DFT results

compound  symmetry  system  measured  theory  remark  result
RuMo$_{2}$Nb$_{3}$  P4/mmm  with the lattice vectors of V$_{3}$Mo$_{2}$Ru  -  DFT-r2SCAN  -  300 K lattice-scattering resistivity in the basal plane 6.754 micro-ohm cm; c-axis electron-phonon resistivity at 300 K 10.95 micro-ohm cm; λ$_{e}$-ph 0.377; 300 K electron mean free path 12.54 nm
zinc-blende AlAs  F-43m  +0.5% biaxial strain in the (111) plane  unstrained AlAs (zincblende, F-43m): band gap 2.15 eV (300 K, indirect)  DD-r2SCANH  -  computed energy band gap 2.26 eV
Sn4AsI5  C2/m  -  -  PET-OMat-S (machine-learned potential)  -  G$_{VRH}$ 8.99 GPa; isotropic Young's modulus in the Voigt–Reuss–Hill (VRH) scheme 21.65 GPa; Hill-averaged Poisson ratio 0.205; isotropic aggregate V$_{P}$ 2.199 km s⁻¹; aggregate shear-wave velocity V$_{S}$ 1.340 km s⁻¹; Debye temperature derived from elastic moduli 129.6 K
ordered Sn$_{1.5}$Si$_{1.5}$Pb  P3m1  -  -  DFT-HSE06  -  E$_{f}$ 0.29 eV per atom
ScHf$_{3}$N  Cmcm  -  -  PET-OMAD-S (machine-learned potential)  -  V/N 17.9 A^3/atom
HfSc3Ti4P4  I4mm  -  -  MACE-MPA-0 (machine-learned potential)  -  G$_{VRH}$ 80.43 GPa; isotropic Young's modulus in the Voigt–Reuss–Hill (VRH) scheme 202.6 GPa; max. Γ phonon freq. (computed cell) 349.6 cm-1; enthalpy of mixing ΔH$_{mix}$ from the P4/nmm end members ScTiP and HfTiP 3.975 meV/atom; Hill-averaged Poisson ratio 0.259; isotropic aggregate V$_{P}$ 6.801 km s⁻¹
CrZnO$_{3}$  R$\bar{3}$  -  -  DFT-PBEsol  -  lowest ω$_{opt}$(Γ) (< 0 if imaginary) 119.8 cm-1
HgZn$_{2}$AsI$_{3}$  Pm  (010) biaxial strain, ε = +0.8%  -  DFT-PBEsol  without LO-TO splitting  highest-frequency Γ mode without LO–TO splitting 255 cm-1
NiPt$_{2}$CoSi$_{2}$  R3m  (0001) biaxial strain, ε = -0.75%  -  DFT-r2SCAN  -  near-Fermi-level density of states (DOS, window half-width ≈ 0.2 eV) 0.319 states/eV per atom; E(ε) − E(0) 1.287 meV/atom; ⟨σ$_{∥}$⟩ (tension positive) -1.964 GPa
Cd$_{2}$GeSiN$_{4}$  I$\bar{4}$  -  -  DFT-PBEsol  -  bulk modulus B 174 GPa
ZnAg$_{3}$V$_{2}$  P4/mmm  -  -  r2SCAN+rVV10  not the ground state; doubtful  E$_{f}$ 0.32 eV per atom
BiInSb2S6  R3m  -  -  r2SCAN+D3(BJ)  without LO-TO splitting  highest-frequency Γ mode without LO–TO splitting 289 cm-1
PdK$_{2}$F$_{3}$Br  Amm2  -  -  DFT-r2SCAN  -  Debye temperature derived from elastic moduli 208.6 K
VMnIrNi  Pmmm  +1% uniaxial strain along [100]  -  WC  doubtful  near-Fermi-level density of states (DOS, window half-width ≈ 0.2 eV) 0.946 states/eV per atom; Fermi velocity averaged over the Fermi surface 2.909 10⁵ m/s; electron spin polarization in an energy window around E$_{F}$ -1.35 %; maximum spin magnetic moment on a single atom 2.458 Bohr magnetons
Al$_{2}$Co  I4/mmm  -  -  DFT (LDA)  -  bulk modulus B 162 GPa
BiZn$_{2}$S  R$\bar{3}$m  -  -  DFT-r2SCAN  -  near-Fermi-level density of states (DOS, window half-width ≈ 0.2 eV) 0.236 states/eV per atom; Fermi velocity averaged over the Fermi surface 8.993 10⁵ m/s
ScNaS$_{2}$  R$\bar{3}$m  -  -  mBEEF  -  E$_{f}$ -1.98 eV per atom
KIrTe2  P-3m1  -  -  DFT-PBEsol  -  G$_{VRH}$ 28.54 GPa; isotropic Young's modulus in the Voigt–Reuss–Hill (VRH) scheme 71.89 GPa; stiffness matrix element C11 114.6 GPa; stiffness matrix element C12 38.07 GPa; stiffness matrix element C13 27.67 GPa
In$_{2}$AlMgSr$_{2}$  Cm  +1.5% strain applied along the [010] axis  -  DFT-PBEsol  -  V/N 28.2 A^3/atom
rubidium dichloroiodide  P6$_{3}$/mmc  -  -  DFT-HSE06  -  computed energy band gap 3.44 eV
MoSi  Cmcm  -  -  PET-OMat-S (machine-learned potential)  -  V/N 14.2 A^3/atom
Ga$_{4}$InP$_{2}$As$_{3}$  R3m  P = 4 GPa  -  PET-OMAD-S (machine-learned potential)  -  lowest ω$_{opt}$(Γ) (< 0 if imaginary) 35.73 cm-1
AlGa$_{4}$P$_{2}$As$_{3}$  R3m  (0001) biaxial strain, ε = -3%  -  SevenNet-l3i5 (machine-learned potential)  without LO-TO splitting  highest-frequency Γ mode without LO–TO splitting 418 cm-1
Sn$_{2}$Ru  I4/mcm  -  -  DFT (LDA)  doubtful: it includes the strain energy of another functional's geometry  E$_{f}$ -0.16 eV per atom